Within DFT-PBEsol, DyScTe2 (R-3m, rhombohedral) is found to have a formation energy per atom of -1.37 eV per atom.
AgNi4In (P-6m2) was studied in MACE-MPA-0 (machine-learned potential), where its formation energy per atom equals 0.18 eV per atom.
Sc6InN7 (C2/m, monoclinic) was studied in SevenNet-0 (machine-learned potential), where its formation energy per atom equals -1.66 eV per atom.
Within DFT (LDA), RbZn2Al2 (I4/mmm, tetragonal) is found to have a formation energy per atom of 0.15 eV per atom.
TaHf5 (P-62m, hexagonal) was studied in DFT-r2SCAN, where its formation energy per atom equals 0.09 eV per atom.
Within DFT-PBE, DyFeAl (Amm2, orthorhombic) is found to have a formation energy per atom of -0.30 eV per atom.
Within DFT-PBEsol, Cu2CdSiSe4 (I-4) is found to have a formation energy per atom of -0.35 eV per atom.
MgZn2O3 (Cm) was studied in r²SCAN+rVV10 (remark: doubtful: it includes the strain energy of another functional's geometry), where its formation energy per atom equals -2.10 eV per atom.
Within PW91, HfWO5 (Amm2, orthorhombic) (remark: doubtful: it includes the strain energy of another functional's geometry) is found to have a formation energy per atom of -2.79 eV per atom.
Within DFT-PBE, SrCaZr2O6 (P4/mmm, tetragonal) is found to have a formation energy per atom of -3.20 eV per atom.
Within DFT-r2SCAN, BAlAs2 (P3m1) is found to have a formation energy per atom of -0.10 eV per atom.
Within DFT (LDA), AlGaO3 (Pnma) (remark: doubtful: it includes the strain energy of another functional's geometry) is found to have a formation energy per atom of -2.59 eV per atom.
Within DFT-PBEsol, CdHgZn2S4 (P3m1, trigonal) (P3m1-ordered, unlike-pair fraction 10%) is found to have a formation energy per atom of -0.58 eV per atom.
Cu2AsCl (P3m1, trigonal) was studied in MACE-MPA-0 (machine-learned potential), where its formation energy per atom equals -0.14 eV per atom.
Within DFT-PBEsol, SnGe6SeTe6 (Cm, monoclinic) (remark: doubtful: it includes the strain energy of another functional's geometry) is found to have a formation energy per atom of -0.12 eV per atom.
GaAlNP (Pmc21, orthorhombic) was studied in DFT-PBEsol, where its formation energy per atom equals -0.61 eV per atom.
GaHF2 (P4/mmm, tetragonal) was studied in MS2, where its formation energy per atom equals -1.55 eV per atom.
MoReTe4 (P-6m2, hexagonal) was studied in MACE-MPA-0 (machine-learned potential) (remark: doubtful: it includes the strain energy of another functional's geometry), where its formation energy per atom equals -0.04 eV per atom.
BaPbSn2O6 (P4/mmm, tetragonal) was studied in DFT-PBEsol (remark: doubtful: it includes the strain energy of another functional's geometry), where its formation energy per atom equals -1.86 eV per atom.
Pb3Pt2S4Se (Cm, monoclinic) was studied in MACE-MPA-0 (machine-learned potential), where its formation energy per atom equals -0.26 eV per atom.
Within PET-OMat-S (machine-learned potential), InAlSe3 (P63/mmc, hexagonal) is found to have a formation energy per atom of -0.55 eV per atom.
When InN (P63mc) is measured, the formation enthalpy is -17 kJ/mol. Within DFT (LDA), zinc-blende indium mononitride is found to have a formation energy per atom of -0.32 eV per atom.
Ti2CrN3 (C2/m, monoclinic) was studied in MACE-MPA-0 (machine-learned potential), where its formation energy per atom equals -1.32 eV per atom.
Within DFT-PBEsol, CdPbSe2 (R-3m, rhombohedral) is found to have a formation energy per atom of -0.50 eV per atom.